Simulation summary

transition-state theory on r2SCAN+rVV10 gives Mo(CO)6 adsorbed on a full inhibitor layer of octylphosphonic acid (bound by OctPO3H2 + NH2* → PC8H18O3* + NH3; 4.3 per nm²), less one molecule per cell, on amorphous Si3N4 with 4.3 NH2 and 4.3 NH per nm² (1.16 nm² cell) (remark: not checked against measurements; one patch of a glass that a learned potential made; the reference layer relaxed to a lower form; the slab has a lower form; with estimated vibrations) an activation energy of non-dissociative desorption at 250 °C (Arrhenius) of 0.38 eV, a log10 of the prefactor of molecular desorption in s⁻¹ at 250 °C of 16.4, a log10 of the rate coefficient for molecular desorption in s⁻¹ at 150 °C of 11.9 and a log10 of the rate coefficient for molecular desorption in s⁻¹ at 250 °C of 12.8.
transition-state theory on optB88-vdW//r2SCAN+rVV10 gives bis(tert-butylimido)bis(dimethylamido)molybdenum adsorbed on amorphous HfO2 with 6.7 OH per nm² (2.39 nm² cell) (remark: not checked against measurements; one patch of a glass that a learned potential made) an activation energy of non-dissociative desorption at 250 °C (Arrhenius) of 1.55 eV, a log10 of the rate coefficient for molecular desorption in s⁻¹ at 150 °C of 5.0, a log10 of the rate coefficient for molecular desorption in s⁻¹ at 250 °C of 8.5, a log10 of the rate coefficient for molecular desorption in s⁻¹ at 350 °C of 10.9 and a log10 of the rate coefficient for molecular desorption in s⁻¹ at 450 °C of 12.6.
transition-state theory on r2SCAN+rVV10 predicts that bis(acetylacetonato)dioxomolybdenum adsorbed on a full inhibitor layer of acetylacetone (enol) (bound by Hacac → C5H7O2* + ½ H2; 2.7 per nm²) on bare tungsten(110) (A = 1.48 nm² per cell) (remark: not checked against measurements; with estimated vibrations) has an activation energy of non-dissociative desorption at 250 °C (Arrhenius) of 0.81 eV, a log10 of the prefactor of molecular desorption in s⁻¹ at 250 °C of 18.6, a log10 of the rate coefficient for molecular desorption in s⁻¹ at 150 °C of 8.9, a log10 of the rate coefficient for molecular desorption in s⁻¹ at 250 °C of 10.8 and a log10 of the rate coefficient for molecular desorption in s⁻¹ at 350 °C of 12.0.
transition-state theory on r2SCAN+rVV10 predicts that MoO2Cl2 adsorbed on a full inhibitor layer of (dimethylamino)trimethylsilane (bound by SiMe3(NMe2) → SiC5H14N* + ½ H2; 2.2 per nm²), less one molecule per cell, on bare Ru(10-10) (0.92 nm² cell) (remark: not checked against measurements; r2SCAN+rVV10's magnetism here may be an artefact; with estimated vibrations) has an activation energy of non-dissociative desorption at 400 °C (Arrhenius) of 3.95 eV, a log10 of the prefactor of molecular desorption in s⁻¹ at 400 °C of 17.4, a log10 of the rate coefficient for molecular desorption in s⁻¹ at 250 °C of -20.7, a log10 of the rate coefficient for molecular desorption in s⁻¹ at 400 °C of -12.2 and a log10 of the rate coefficient for molecular desorption in s⁻¹ at 550 °C of -6.8.